{"compound": "reaction Al(EtCp)(CH3)2* → Al(CH3)2* + (EtCp)* on Al-terminated RuAl(100)", "method": "harmonic transition-state theory on r²SCAN+rVV10//rev-vdW-DF2", "remark": "the same calculation in rev-vdW-DF2 missed its lab check on barriers", "log10 k_fwd (s⁻¹) at 200 °C": 6.2, "log10 k_fwd (s⁻¹) at 300 °C": 7.3, "log10 k_fwd (s⁻¹) at 400 °C": 8.0, "log10 of the reverse rate constant in s⁻¹ at 300 °C, per site at unit coverages": 7.6, "common logarithm of the reaction probability per molecule striking the surface from the gas at 300 °C": 0.0}
{"compound": "amorphous InGaZnO₄ quenched at 270 K/ps", "system": "Zn atom (neighbours O at 1.98, 2.01, 2.07, 2.23 and 2.28 Å; nearest metal Zn at 2.82 Å; 2.43 Å from the defect) at interstitial H (charge 0; as H on metal; nearest metals Zn at 1.8 Å, Ga at 2.3 Å, Zn at 2.4 Å, Ga at 2.5 Å and Ga at 3.3 Å)", "method": "LAK on r²SCAN geometries", "remark": "a learned potential made the glass; the structure isn't a minimum in HSE06; the isotropic part lacks core polarization; this form is never the stable one in HSE06", "⁶⁷Zn isotropic hyperfine parameter A_iso [MHz]": -8.4, "⁶⁷Zn hyperfine coupling Axx (smallest-magnitude principal value) [MHz]": -8.0, "⁶⁷Zn hyperfine principal value (intermediate in magnitude) [MHz]": -8.5, "principal ⁶⁷Zn HFCC (largest in magnitude) [MHz]": -8.8}
{"compound": "hydrogenated amorphous silicon carbonitride (SiCN:H) with 39% H (modelled as Si36N22C28H54)", "system": "reaction Si-C + HF → Si-F + H-C of one molecule with one Si-C bond, at one 1.85 Å bond picked as typical, with the attacked Si bonded to 1 H, 1 N and 2 C, and the leaving C to 1 H and 3 Si at angles of 106°, 110° and 116° to the bond, with the molecule beside it, before it reacts", "method": "r²SCAN+rVV10", "remark": "the glass is a bond-switching model", "Si–C distance (attacked atom to leaving atom) [Å]": 1.85, "Si···F separation of the attacked centre and the guest molecule's F [Å]": 4.80, "distance between the F of the molecule and the transferred H [Å]": 0.99, "interatomic distance between the departing C and the migrating H [Å]": 6.22}
{"compound": "wurtzite GaN with 4.17% B on the cation sublattice", "system": "film orientation (0001), biaxial strain +2%, one Ga₄₆B₂N₄₈ SQS, switching path: uniform, via layered hexagonal", "method": "r²SCAN+rVV10", "remark": "this method missed its lab check; real films switch at far lower fields", "intrinsic coercive field for forward switching, from the steepest slope of the energy path [MV/cm]": 38.1, "intrinsic coercive field from the maximum slope of the switching path, backward [MV/cm]": 38.1}
{"compound": "amorphous HfO2 with 6.7 OH per nm²", "system": "reaction Ru(tmm)(CO)3 → Ru(tmm)(CO)2* + CO (Ru(tmm)(CO)3 = tricarbonyl(trimethylenemethane)ruthenium) at a full inhibitor layer of aniline (bound by aniline + OH* → C6H6N* + H2O; 4.2 per nm²), 1.19 nm² cell", "method": "ωB97M-V//r²SCAN+rVV10", "remark": "not checked against measurements; a surface atom is drawn up, over an unknown barrier; from a constrained structure, not a true saddle; one patch of a glass that a learned potential made", "ΔE‡ relative to the separated reactants [eV]": 2.77, "reaction barrier from the adsorbed state [eV]": 3.30, "transition-state energy difference between the inhibited and uninhibited surfaces (inhibited − uninhibited, each at its best site) [eV]": 2.06}
{"compound": "TiN(001)/a-HfO₂/TiN(001) MIM structure with 5.2 added oxygen atoms per nm²", "system": "Hf atom (bonded to 7 O at 2.07 to 2.24 Å and 1 N at 2.73 Å; bonded to the added O; 2.6 Å into the amorphous HfO2 from the electrode's outer plane) at interstitial O (1.8 Å into the amorphous HfO2 from the electrode's outer plane) in a stack", "method": "r²SCAN ΔSCF", "remark": "atoms' shifts narrowly missed their lab check; one small model of the interface; the stack has a lower, rebuilt form; includes a wider rearrangement of the stack; atoms move off their sites; the frozen core made Hf's shifts 21% too large in test molecules", "ΔEB(Hf 4f) relative to the same atom in the defect-free system [eV]": -0.15}
{"compound": "diamond cubic elemental silicon", "space_group": "Fd3̄m", "system": "interstitial Hf, charge 0, spin 1, about C3v symmetry, nucleus: Si with 4 Si at 2.35 to 2.36 Å, 5.95 Å from the atom with the most spin, mean of 6 alike", "method": "r²SCAN on HSE06 geometries", "remark": "the ground state is unsure; sensitive to the k-mesh", "Voronoi spin population of the atom [electrons]": 0.008}
{"compound": "(110)-oriented rutile SnO₂ with a bare surface", "system": "top Sn atom (originally bonded to 5 O) carrying 3 HCOO (the surface has 3 H on its O atoms), surface unit cell of 1.29 nm²", "method": "r²SCAN+rVV10", "remark": "a state may be metastable; sensitive to the slab's thickness", "Bader charge on Sn [e]": 2.59, "sum of the Bader charges of the ligands [e]": -1.98, "displacement of the Sn atom away from the surface [Å]": 1.18, "shortest Sn–surface bond length [Å]": 2.12, "number of surface atoms still bonded to the Sn atom": 4}
{"compound": "amorphous Si₂N₂O with surface coverages of 1.7 nm⁻² for NH₂, 3.4 nm⁻² for OH and 3.4 nm⁻² for NH", "system": "reaction AsH3 → AsH2* + H* (with the H going to the surface's N or O, opening one of the surface's Si-N bonds), 1.18 nm² surface unit cell", "method": "ωB97M-V//r²SCAN+rVV10", "remark": "r2SCAN+rVV10 missed its lab check on barriers; its edge-sharing tetrahedra may be unusually reactive; one patch of a glass that a learned potential made; the slab has a lower form", "reaction barrier from the adsorbed state [eV]": 1.88, "ΔE‡ relative to the separated reactants [eV]": 1.53}
{"compound": "gas-phase dissociation ReO2Me⁻ → ReO2⁻ + CH3", "method": "ωB97M-V//ωB97X-D3(BJ)", "remark": "not checked against measurements", "ΔE_diss(0 K) [eV]": 3.03}
{"compound": "β-trisilicon tetranitride", "space_group": "P6₃/m", "system": "Pt replacing Si, charge +1, spin 1/2, about Cs symmetry, nucleus: N with 2 Si at 1.76 Å and 1 Pt at 2.00 Å, 2.0 Å from the atom with the most spin", "method": "DFT-HSE06", "¹⁴N isotropic hyperfine coupling constant [MHz]": 2.65, "b(¹⁴N) in A∥ = a + 2b [MHz]": 5.66, "e²Qq/h (¹⁴N) [MHz]": 4.09, "EFG asymmetry parameter η": 0.89, "Voronoi spin population of the atom [electrons]": 0.094, "s contribution to the site's PAW-sphere spin magnetisation [electrons]": 0.002}
{"compound": "α-cristobalite SiO2(101) with 4.9 Cl per nm²", "method": "r²SCAN on r²SCAN+rVV10 geometries", "electronic relative permittivity at the centre of a thin slab, normal to its plane": 2.2}
{"compound": "gas-phase reaction CoF2 + H2 → CoHF + HF", "method": "ωB97M-V//PBE0-D3(BJ) in PySCF", "remark": "not checked against measurements; the saddle lies below the separated products; oxidative addition wasn't searched", "one-step enthalpic barrier at 298 K, measured from the isolated reactants [kJ mol⁻¹]": 88.6}
{"compound": "Mo(C₆H₆)₂ adsorbed on O-precovered Mo(110) with 11.4 O atoms per nm²", "system": "1.75 nm² surface supercell", "method": "optB88-vdW//rev-vdW-DF2", "remark": "the same calculation in rev-vdW-DF2 missed its lab check on clean surfaces; includes a transfer of charge that depends on the cell, and is probably overstated; the layer has a lower arrangement that the search missed", "Ead (negative = bound) [eV]": -2.08}
{"compound": "amorphous In-Ga-Zn oxide (In:Ga:Zn = 1:2:1)", "system": "O atom (neighbours Ga at 1.82 Å (which has 4 O), Zn at 1.97 Å (4 O), In at 2.15 Å (6 O); 2.62 Å from the defect) at an O vacancy holding one H (charge -1; as H on metal; the missing O was bonded to 1 In, 1 Ga and 1 Zn; nearest metals In at 2.0 Å, Zn at 2.1 Å, Ga at 2.6 Å, Ga at 3.2 Å and Zn at 3.5 Å)", "method": "r²SCAN ΔSCF", "remark": "not checked against measurements; a learned potential made the glass; metals trap two of the electrons, and in HSE06 such forms are almost never as stable as charge +1; includes a lasting rearrangement of the glass; without the cell's charged background, about 0.2 eV higher per unit of positive charge", "O 1s binding energy relative to the average for oxygen in the defect-free film [eV]": -0.09}
{"compound": "clean GaN(10-10)", "system": "neutral Sc atom on Ga's site, 1.32 nm² cell", "method": "HSE06-D3(BJ)//r²SCAN+rVV10", "remark": "r2SCAN+rVV10 missed its lab check", "E_seg (layer 6 → top layer), negative if favorable [eV]": -0.43, "E_seg (layer 6 → layer 2), negative if favorable [eV]": -0.12, "segregation energy from the 6th to the 3rd atomic layer, negative if favorable [eV]": -0.04, "energy change on moving the atom from the sixth to the fourth layer [eV]": 0.01}